{"compound": "lead fluoride sulfate (Pb₂(SO₄)F₂)", "space_group": "C2/c", "method": "DFT (r2SCAN)", "formation energy [eV/atom]": -1.92}
{"compound": "strontium cobalt tungstate (Sr₂CoWO₆)", "space_group": "C2/m", "method": "r²SCAN+U", "formation energy [eV/atom]": -2.63}
{"compound": "K₂MnS₂", "space_group": "Ibam", "method": "r²SCAN+rVV10", "formation energy [eV/atom]": -1.35}
{"compound": "Ag₂CuTe₄V", "space_group": "P4̄2m", "method": "r²SCAN+rVV10", "formation energy [eV/atom]": -0.20}
{"compound": "K2LaCl5", "space_group": "Pnma", "method": "r²SCAN+rVV10", "formation energy [eV/atom]": -2.62}
{"compound": "Cl₄Cs₂Yb", "space_group": "I4/mmm", "method": "r²SCAN+rVV10", "formation energy [eV/atom]": -2.53}
{"compound": "Sr2Cu3O4Br2", "space_group": "I4/mmm", "method": "DFT (r2SCAN)", "formation energy [eV/atom]": -1.67}
{"compound": "SrLaO", "space_group": "C2/m", "method": "r²SCAN+rVV10", "formation energy [eV/atom]": -2.03}
{"compound": "sodium trichloromercurate (NaHgCl₃)", "space_group": "Pnma", "method": "r²SCAN+rVV10", "formation energy [eV/atom]": -1.32}
{"compound": "O₂Zr₃", "space_group": "R3̄c", "method": "DFT (r2SCAN)", "formation energy [eV/atom]": -2.29}
{"compound": "Cl₂F₁₂Pb₇", "space_group": "P6̄", "method": "DFT (r2SCAN)", "formation energy [eV/atom]": -2.42}
{"compound": "Ba₃O₉Ru₂", "space_group": "R3̄c", "method": "DFT (r2SCAN)", "formation energy [eV/atom]": -2.04}